Simulation summary

* Ni3Rh2 [R-3m, no. 166], (10-11) slab, 8.9 Å thick film: DFT-HSE06 (remark: doubtful: it includes the strain energy of another functional's geometry) surface formation energy 2.04 J/m²
* delta-Al3Pd2 [P-3m1, no. 164], Zr_Al (6-fold site), 3.7% Zr doping: DFT-r2SCAN cell length a 4.248 Å, c-axis lattice parameter 5.163 Å, mean dopant-site bond length (CN = 6) 2.666 Å, volume change per atom 1.493 %